Calculated properties

Formula & Symmetry & System & Theory & Result & experiment \\
\hline
Al$_6$BNi$_4$O$_{18}$ & Pm & - & r2SCAN & calculated density 4.28 g/cc; energy relative to the most stable decomposition products 101 meV per atom; E$_{coh}$ per atom 5.57 eV per atom & - \\
Br$_8$Cl$_{16}$Cs$_7$KMn$_4$Tl$_4$ & C2 & - & r²SCAN+rVV10 & calculated density 4.27 g/cc; energy relative to the most stable decomposition products 51 meV per atom; E$_{coh}$ per atom 3.23 eV per atom & - \\
CCuF$_6$ & P2$_1$ & - & r²SCAN+rVV10 & calculated density 3.00 g/cc; energy relative to the most stable decomposition products 49 meV per atom; E$_{coh}$ per atom 4.06 eV per atom & - \\
Ag$_2$As$_4$Fe$_3$Hf & P2$_1$/m & - & r²SCAN+rVV10 & calculated density 8.31 g/cc; energy relative to the most stable decomposition products 137 meV per atom; E$_{coh}$ per atom 4.19 eV per atom; Fermi-level density of states 0.46 per eV per atom & - \\
HfAl3Si & Cmcm & - & r2SCAN & calculated density 5.75 g/cc; energy relative to the most stable decomposition products 104 meV per atom; E$_{coh}$ per atom 4.61 eV per atom; Fermi-level density of states 0.46 per eV per atom & - \\
As$_4$Nb$_5$ & I4/m & - & PBEsol & calculated density 7.73 g/cc; energy relative to the most stable decomposition products 44 meV per atom; Fermi-level density of states 0.36 per eV per atom & - \\
AlS$_3$Ti & R3m & - & r²SCAN+rVV10 & calculated density 3.13 g/cc; energy relative to the most stable decomposition products 28 meV per atom; E$_{coh}$ per atom 5.01 eV per atom; Fermi-level density of states 0.28 per eV per atom & - \\
CrSn3P4 & P21 & - & r²SCAN+rVV10 & calculated density 4.78 g/cc; energy relative to the most stable decomposition products 62 meV per atom; E$_{coh}$ per atom 3.69 eV per atom; Fermi-level density of states 0.25 per eV per atom & - \\
NiAs-type TiAs & P63/mmc & - & r2SCAN & calculated density 5.78 g/cc; E$_{coh}$ per atom 4.83 eV per atom; Fermi-level density of states 0.799 per eV per atom & - \\
As$_2$Cu$_4$P$_2$Ti & I4/mmm & - & r²SCAN+rVV10 & calculated density 6.37 g/cc; energy relative to the most stable decomposition products 233 meV per atom; E$_{coh}$ per atom 3.96 eV per atom; Fermi-level density of states 0.42 per eV per atom & - \\
As$_3$Sc$_3$Sr & Cmcm & - & r2SCAN & calculated density 4.51 g/cc; energy relative to the most stable decomposition products 161 meV per atom; E$_{coh}$ per atom 4.47 eV per atom; Fermi-level density of states 0.60 per eV per atom & - \\
Zn3Sb2 & C2/m & no spin & r²SCAN+rVV10 & calculated density 5.98 g/cc; E$_{coh}$ per atom 2.15 eV per atom; Fermi-level density of states 0.015 per eV per atom & Zn3Sb2 (orthorhombic): density = 6.33 g/cm³ \\
GeIn$_2$O$_2$ & P2$_1$/m & - & r2SCAN & calculated density 5.04 g/cc; energy relative to the most stable decomposition products 126 meV per atom; E$_{coh}$ per atom 3.98 eV per atom & - \\
B$_2$CaO$_4$-IV & - & - & r2SCAN & calculated density 3.44 g/cc; energy relative to the most stable decomposition products 28 meV per atom; E$_{coh}$ per atom 6.56 eV per atom & density = 3.426 g/cm³ (IV, high-pressure form made at 25-40 kbar) \\
Al2SnO5 & P2/m & - & r²SCAN+rVV10 & calculated density 4.83 g/cc; energy relative to the most stable decomposition products 58 meV per atom; E$_{coh}$ per atom 5.93 eV per atom & - \\
GeSi$_3$ & R$\bar{3}$m & - & r2SCAN & calculated density 3.14 g/cc; energy relative to the most stable decomposition products 7 meV per atom; E$_{coh}$ per atom 4.46 eV per atom & - \\
O$_5$Rh$_2$Zn & Pmn2$_1$ & - & r2SCAN & calculated density 6.84 g/cc; energy relative to the most stable decomposition products 43 meV per atom; E$_{coh}$ per atom 4.40 eV per atom; Fermi-level density of states 0.22 per eV per atom & - \\
Fe3Sn7 & Im-3m & no spin & r2SCAN & calculated density 8.60 g/cc; E$_{coh}$ per atom 3.36 eV per atom; Fermi-level density of states 0.893 per eV per atom & - \\
O$_6$Ru$_2$Y & Pbcn & - & r2SCAN & calculated density 6.23 g/cc; E$_{coh}$ per atom 5.66 eV per atom; Fermi-level density of states 0.172 per eV per atom & - \\
N$_4$SiSr$_2$Zn$_2$ & P2$_1$/c & - & r2SCAN & calculated density 4.04 g/cc; energy relative to the most stable decomposition products 136 meV per atom; E$_{coh}$ per atom 4.10 eV per atom & - \\
ZrNi2 & Fd-3m & - & r2SCAN & calculated density 8.39 g/cc; energy relative to the most stable decomposition products 56 meV per atom; E$_{coh}$ per atom 5.39 eV per atom; Fermi-level density of states 0.97 per eV per atom & - \\
IrO$_6$Sc$_2$Sr & P2$_1$/c & - & r2SCAN & calculated density 6.12 g/cc; energy relative to the most stable decomposition products 72 meV per atom; E$_{coh}$ per atom 6.21 eV per atom & - \\
KPPb & R3m & spin-unpolarized & r²SCAN+rVV10 & calculated density 4.99 g/cc; E$_{coh}$ per atom 2.91 eV per atom & - \\
K2Nd2Sb2O & I4/mmm & - & PBEsol & calculated density 4.82 g/cc; energy relative to the most stable decomposition products 58 meV per atom; Fermi-level density of states 0.22 per eV per atom & - \\
In$_2$Pt$_2$Te$_5$ & P3m1 & - & r²SCAN+rVV10 & calculated density 8.78 g/cc; energy relative to the most stable decomposition products 49 meV per atom; E$_{coh}$ per atom 3.75 eV per atom; Fermi-level density of states 0.20 per eV per atom & - \\
CoGaGe$_2$ & P$\bar{3}$m1 & - & r2SCAN & calculated density 7.19 g/cc; energy relative to the most stable decomposition products 66 meV per atom; E$_{coh}$ per atom 3.87 eV per atom; Fermi-level density of states 0.29 per eV per atom & - \\
AlO$_5$RuV & P2/c & - & r²SCAN+U & calculated density 5.39 g/cc; energy relative to the most stable decomposition products 72 meV per atom; Fermi-level density of states 0.18 per eV per atom & - \\
CaP$_2$SiTeZn & R3m & - & r2SCAN & calculated density 3.94 g/cc; E$_{coh}$ per atom 3.42 eV per atom; Fermi-level density of states 0.199 per eV per atom & - \\
Zn4O2NF & P21/m & - & r2SCAN & calculated density 5.15 g/cc; energy relative to the most stable decomposition products 30 meV per atom; E$_{coh}$ per atom 3.45 eV per atom & - \\
Sc4MoN4 & I4/mmm & - & r2SCAN & calculated density 5.03 g/cc; energy relative to the most stable decomposition products 184 meV per atom; E$_{coh}$ per atom 6.30 eV per atom; Fermi-level density of states 0.16 per eV per atom & - \\
Fe4VSe5 & P21/m & - & r²SCAN+rVV10 & calculated density 5.59 g/cc; energy relative to the most stable decomposition products 59 meV per atom; E$_{coh}$ per atom 4.28 eV per atom & - \\
Sr3Au2O4 & P-421c & - & r2SCAN & calculated density 7.03 g/cc; energy relative to the most stable decomposition products 61 meV per atom; E$_{coh}$ per atom 4.66 eV per atom & - \\